At the a mean-field microkinetic model on r2SCAN+rVV10//rev-vdW-DF2 (worse than guessing on published processes) level, thermal ALD of Ru on Ru(0001) from Ru(cymene)(chd), then O2, then H2 (doses: 10 Pa for 2 s then 100 Pa for 10 s then 100 Pa for 10 s, with 5 s purges, chd: 1,3-cyclohexadiene, cymene: p-cymene) (remark: this model missed its lab check; the model has no sink for the precursor's carbon, so any that stays limits growth; no sign that the precursor is stable) shows an upper temperature limit of the ALD window (scanned from 50 to 400 °C) of 400 °C.